HSE06 gives the complex formed by a C substitutional on O and an Y substitutional on Al (CO–YAl) in α-Al2O3 in R-3c, #167 (charge 0, spin 1, about C1 symmetry, nucleus: Al with 5 O at 1.85 to 2.03 Å and 1 C at 1.93 Å, 1.93 Å from the atom with the most spin) (remark: the isotropic part lacks core polarization) a ²⁷Al principal hyperfine constant Aii (smallest in magnitude) of -22.3 MHz, an intermediate-magnitude principal component of A(²⁷Al) of -26.3 MHz and a largest-magnitude principal component of A(²⁷Al) of -27.3 MHz.
HSE06 gives the complex formed by a Be substitutional on Al and a Ge substitutional on Al (BeAl–GeAl) in wurtzite AlN in P63mc, #186 (charge -1, spin 1/2, about Cs symmetry, nucleus: Al with 4 N at 1.89 to 1.91 Å, 2.94 Å from the atom with the most spin, mean of 2 alike, the lower in isotropic coupling's size of 2 such) (remark: this charge is never the stable one; the isotropic part lacks core polarization) a ²⁷Al principal hyperfine constant Aii (smallest in magnitude) of -7.69 MHz, an intermediate-magnitude principal component of A(²⁷Al) of -8.46 MHz and a largest-magnitude principal component of A(²⁷Al) of -8.82 MHz.
HSE06 predicts that the complex formed by an Al substitutional on Ge and a N substitutional on O (AlGe–NO) in argutite (GeO2) (charge +1, spin 1/2, about C1 symmetry, nucleus: Al with 5 O at 1.76 to 1.97 Å and 1 N at 1.89 Å, part of the defect, 1.89 Å from the atom with the most spin) (remark: this charge is never the stable one; the isotropic part lacks core polarization) has a ²⁷Al principal hyperfine constant Aii (smallest in magnitude) of -10.3 MHz, an intermediate-magnitude principal component of A(²⁷Al) of -15.9 MHz and a largest-magnitude principal component of A(²⁷Al) of -16.2 MHz.
HSE06 predicts that the complex formed by an Al substitutional on Zr and a Ti substitutional on Hf (AlZr–TiHf) in ordered Hf0.5Zr0.5O2 in Pc, #7 (polar orthorhombic phase, Hf and Zr in alternate (001) planes, charge -2, spin 1/2, about C1 symmetry, nucleus: Al with 6 O at 1.91 to 2.12 Å, part of the defect, 4.11 Å from the atom with the most spin) (remark: the isotropic part lacks core polarization) has a ²⁷Al principal hyperfine constant Aii (smallest in magnitude) of 0.00 MHz, an intermediate-magnitude principal component of A(²⁷Al) of -0.06 MHz and a largest-magnitude principal component of A(²⁷Al) of 0.86 MHz.
HSE06 gives the complex formed by an Al substitutional on Sn and an Al substitutional on Sn (AlSn–AlSn) in tetragonal rutile SnO2 (charge 0, spin 1, about C1 symmetry, nucleus: Al with 6 O at 1.87 to 2.17 Å, part of the defect, 2.17 Å from the atom with the most spin) (remark: the isotropic part lacks core polarization) a ²⁷Al principal hyperfine constant Aii (smallest in magnitude) of -4.49 MHz, an intermediate-magnitude principal component of A(²⁷Al) of -5.97 MHz and a largest-magnitude principal component of A(²⁷Al) of -6.08 MHz.
HSE06 predicts that the complex formed by an Al substitutional on Ga and a Ca substitutional on Ga (AlGa–CaGa) in beta-Ga2O3 in C2/m, #12 (charge 0, spin 1/2, on the Ga site with 6 O at a mean 2.00 Å and the Ga site with 6 O at a mean 2.00 Å, about C1 symmetry, nucleus: Al with 6 O at 1.88 to 1.96 Å, part of the defect, 1.96 Å from the atom with the most spin) (remark: the isotropic part lacks core polarization) has a ²⁷Al principal hyperfine constant Aii (smallest in magnitude) of -14.2 MHz, an intermediate-magnitude principal component of A(²⁷Al) of -17.7 MHz and a largest-magnitude principal component of A(²⁷Al) of -17.9 MHz.
HSE06 predicts that the complex formed by an Al substitutional on Zr and a Cl substitutional on O (AlZr–ClO) in monoclinic ZrO2 (charge -1, spin 1/2, on the O site with 3 Zr at a mean 2.09 Å, about C1 symmetry, nucleus: Al with 5 O at 1.82 to 2.03 Å and 1 Cl at 2.33 Å, part of the defect, 4.64 Å from the atom with the most spin) (remark: the isotropic part lacks core polarization) has a ²⁷Al principal hyperfine constant Aii (smallest in magnitude) of -0.14 MHz, an intermediate-magnitude principal component of A(²⁷Al) of -0.33 MHz and a largest-magnitude principal component of A(²⁷Al) of -0.41 MHz.
HSE06 gives the complex formed by an Al substitutional on Si and a B substitutional on Si (AlSi–BSi) in β-SiC (3C polytype, charge -1, spin 1/2, about Cs symmetry, nucleus: Al with 4 C at 1.96 to 2.12 Å, part of the defect, 2.12 Å from the atom with the most spin) (remark: the isotropic part lacks core polarization) a ²⁷Al principal hyperfine constant Aii (smallest in magnitude) of 13.0 MHz, an intermediate-magnitude principal component of A(²⁷Al) of -32.1 MHz and a largest-magnitude principal component of A(²⁷Al) of -32.1 MHz.